In3TiSn2O6 (C2/m), C2/m order with 67% unlike pairs
functional: PBEsol+DMFT
calculated VBM–CBM gap: 0.00 eV

Bi<sub>4</sub>Ca<sub>2</sub>HgMg (I-4m2)
functional: HSE06
calculated VBM–CBM gap: 0.00 eV